Calculated properties

Compound  System  Theory  Mean Zn–host bond length with Zn in the top atomic layer [Å]  Average bond length between Zn in the second atomic layer and its host neighbors [Å]  Average bond distance ⟨r⟩ to the surrounding host atoms for Zn in the third atomic plane [Å]  d̄_Zn-host, fourth atomic layer [Å]  d<sub>avg</sub> of the Zn–host bonds with Zn in atomic layer 6 [Å]
clean (10-10) face of InN  neutral Zn atom on In's site, lateral cell area of 1.61 nm²  r2SCAN+rVV10  1.95  2.02  2.06  2.05  2.06